Calculated properties

Calculations on orthorhombic YIr in Cmcm, #63 with r2SCAN+rVV10 yield a formation energy from the elements of -0.77 eV/atom. Measurements on YIr (phase not stated) find a formation enthalpy of -132 kJ/mol (298 K, high temperature calorimetry).
With HSE06, with the vacuum from r2SCAN+rVV10, we obtain for the (0001) facet of rhombohedral MgSO3 in R-3, #148 an ionisation potential at the HSE06 level of 7.07 eV and an electron affinity χ of the lowest-energy surface calculated with HSE06 of 0.91 eV.
Calculations on tetragonal CaWO4 with r2SCAN meta-GGA yield a magnetic moment of 0.00 Bohr magnetons per atom.
With our DFT code (PBEsol), we obtain for Si: the Si(001) surface with 2 P and 4 H added, structure 8387ed an E_rel (start = 0) of -3.51 eV.
Calculations on BaNiTeO6 in P312 with HSE06 hybrid DFT yield a theoretical energy band gap of 3.19 eV.
With VASP (PBEsol with hybrid band edges), we obtain for a crystal of SnSe grown at anion share 1 and a temperature of 400 °C, with thallium doping of 10^19.68 per cm³ (remark: in holes, at the solubility limit) a log10 of the doping limit in cm⁻³ of 20.25.
With our DFT code (PBEsol), we obtain for TiN: the TiN(001) surface with 1 Al and 2 H added, structure 8b78b9 an E_rel (start = 0) of -6.24 eV.
Calculations on PrNiSb in P63/mmc with r2SCAN meta-GGA yield a formation energy from the elements of -0.92 eV/atom.
With r2SCAN meta-GGA, we obtain for orthorhombic LuRe2BC in Cmcm, #63 a formation energy from the elements of -0.45 eV/atom.
With VASP (HSE06 single points, Freysoldt), we obtain for F (CN = 4) neighboring Sr (HfO2 host, Δμ(O) = −1 eV) an optical trap depth E_opt for the first electron of 0.000 eV.
With r2SCAN meta-GGA, we obtain for the (001) facet of orthorhombic TaON in Pnma, #62 a γ_surf of 0.89 J/m2.
With our DFT code (PBE), we obtain for the Al Σ5(210) boundary decorated with two Ni atoms a grain-boundary energy γ_GB of -0.255 J/m2, a work of separation of 2.04 J/m2 and a grain boundary excess volume per unit area of 0.596 Å.